Simulation summary

amorphous InGaZnO4 (cooled at 270 K/ps), O atom (bonded to 1 Ga and 3 Zn; 2.89 Å from the defect) at an O vacancy holding two H (charge +2; as one H on metal and a hydroxyl; the missing O was bonded to 3 Zn; nearest metals Zn at 1.8 Å, Zn at 2.2 Å, Zn at 2.5 Å, Zn at 3.2 Å and In at 3.7 Å) by DFT (r2SCAN) (remark: not checked against measurements; a learned potential made the glass; without the cell's charged background, about 0.2 eV higher per unit of positive charge; with the core hole its sign may differ) -> initial-state oxygen 1s core-electron binding energy minus its mean value in the film without defects 0.08 eV, O 1s binding energy shift in the initial-state approximation, relative to the same atom without the defect 0.18 eV